ωB97M-V//r2SCAN+rVV10 gives the reaction Si-H* + SiMe3(OMe) → Si-SiMe3* + MeOH (ligand exchange on a hydrogen-ended surface) on dimerized Si(100)-(2×1), θ(H) = 1 ML, one H on every dimer atom (periodic surface cell, 1.18 nm²) (remark: not checked against measurements) a transition-state energy relative to the adsorbed state of 2.08 eV, an energy of the transition state above the separated reactants of 1.65 eV, a barrier for the back reaction of the adsorbed products of 1.31 eV and an overall energy barrier including desorption (largest rise from any state to a later one) of 2.08 eV. RPBE//r2SCAN+rVV10 gives the reaction O-Sn(NMe2)3* + O3 → O-Sn(NMe2)2(NMeCH2-OOOH)* (oxidant's insertion; following O-H* + Sn(NMe2)4 → O-Sn(NMe2)3* + HNMe2; the grafted Sn is bonded to one O of the surface) on α-cristobalite SiO2(101) with 4.9 single silanols per nm² (1.63 nm² cell) (remark: not checked against measurements; a higher saddle may lie on the way; a lower path may exist; an electron probably moves on adsorption; one determinant describes ozone poorly; the surface has already gained unpaired spins) a transition-state energy relative to the adsorbed state of 0.06 eV and an overall reaction barrier, maximum energy rise from any state to a subsequent state of 0.26 eV.